Im-3m Ta(100) on a Fm-3m CaTe(100) substrate was studied in r2SCAN+rVV10 (remark: this method failed a lab check: work of separation), where its ideal work of separation equals 1.35 J/m².
Within r2SCAN+rVV10 with HSE06 band edges, the W(110)/monolayer SnSe2 junction (remark: the sheet didn't stay whole; this method failed a lab check: a barrier's change between two contacts, against spectra) is found to have an electron Schottky barrier of 0.413 eV and a hole Schottky barrier of 1.02 eV.
Within r2SCAN+rVV10, CaWO4(001) covered by Ni(001) is found to have a metal–substrate distance of 1.64 Å.
The (11-22) surface of Mn5Ge3 [P63/mcm] was studied in r2SCAN, where its surface energy equals 1.2 J/m².
I4/m XeIF7(110) on an I4/mmm Ca2ZnN2(001) substrate, lattice match 2 was studied in r2SCAN+rVV10, where its ideal work of separation equals 1.69 J/m², its shortest film–substrate distance equals 2.28 Å and its interface dipole (ID) equals 6.84 eV.
Within r2SCAN+rVV10 with HSE06 band edges, Fm-3m TiN(100)/P-3m1 SrZn2As2(0001) (remark: this method failed a lab check: a barrier's change between two metals on one substrate) is found to have an electron Schottky barrier of 0.370 eV and a hole Schottky barrier of 0.717 eV.
Within r2SCAN+rVV10 with HSE06 band edges, R-3m Bi(01-12)/P3221 SiO2(01-11) (remark: this method failed a lab check: a barrier's change between two metals on one substrate) is found to have an electron Schottky barrier of 3.72 eV and a hole Schottky barrier of 4.14 eV.
Within r2SCAN+rVV10 with HSE06 band edges, LiYF4(112) covered by TiN(001) is found to have an electron Schottky barrier of 2.75 eV.
I-4 Ti3Ge(110) on a Pbcn Mo2C(010) substrate was studied in r2SCAN+rVV10, where its ideal work of separation equals 5.46 J/m², its shortest film–substrate distance equals 2.07 Å and its work function difference (Ti3Ge minus Mo2C) equals -0.698 eV.
Within r2SCAN+rVV10 with HSE06 band edges, Pnma Sb2S3(100)/F-43m ZnSe(110) is found to have a barrier height for holes going from Sb2S3 to ZnSe of -0.595 eV and a barrier height for electrons going from ZnSe to Sb2S3 of -1.15 eV.
the Ga0.3125Al0.6875Sb/GaSb heterojunction (substrate: InAs(001)) was studied in HSE06 with spin–orbit coupling, where its barrier height for electrons going from Ga0.3125Al0.6875Sb to GaSb equals -0.386 eV, its barrier height for holes going from Ga0.3125Al0.6875Sb to GaSb equals -0.302 eV, its computed energy gap of Ga0.3125Al0.6875Sb equals 1.30 eV and its computed energy gap of GaSb equals 0.610 eV.
R-3m Y2C(10-14) on P-4m2 AlInAs2(001) [zincblende (100)] was studied in r2SCAN+rVV10, where its shortest film–substrate distance equals 2.30 Å and its interface dipole (ID) equals -1.32 eV.
the Zn0.625Mg0.375O/ZnO heterojunction (substrate: ZnO(10−10)) was studied in HSE06 with spin–orbit coupling (remark: this method failed a lab check: barrier for holes), where its barrier height for holes going from Zn0.625Mg0.375O to ZnO equals -0.368 eV.
Within r2SCAN+rVV10 with HSE06 band edges, P4mm BaTiO3(110)/Fddd Sc2Se3(001) is found to have a barrier height for holes going from BaTiO3 to Sc2Se3 of -2.14 eV and a barrier height for electrons going from Sc2Se3 to BaTiO3 of -0.100 eV.
Within r2SCAN+rVV10, R-3m MoB2(10-14) on an I4/mmm MoSi2(110) substrate is found to have an ideal work of separation of 3.28 J/m², a shortest film–substrate distance of 2.11 Å and a work function difference (MoB2 minus MoSi2) of 0.641 eV.
Cmc21 Sr2Nb2O7(010)/P-4m2 InGaAs2(100) [zincblende (110)] was studied in r2SCAN+rVV10 with HSE06 band edges, where its barrier height for holes going from Sr2Nb2O7 to InGaAs2 equals -4.14 eV and its barrier height for electrons going from InGaAs2 to Sr2Nb2O7 equals -0.652 eV.